Crystal  Space group  Functional  N(E$_F$) with SOC [per eV per atom]
SrSnSe2F  P4/nmm  r2SCAN  0.14
Mg2IrAg  P4/mmm  r2SCAN  0.30
Ra$_2$ScIrO$_6$  Fm$\bar{3}$m, No. 225  r2SCAN  0.29
YZn$_3$Sb$_3$  P6$_3$/mmc, No. 194  r2SCAN+rVV10  0.06
Sr$_5$Ta$_5$O$_{17}$  Pnnm, No. 58  r2SCAN  0.09
WMo$_5$Rh$_6$  Cmmm, No. 65  r2SCAN  0.48
Sr$_2$Rh$_3$ZnSn$_4$  P$\bar{4}$m2, No. 115  r2SCAN  0.63
Zr$_5$GeSb$_3$  P6$_3$/mcm, No. 193  r2SCAN  0.50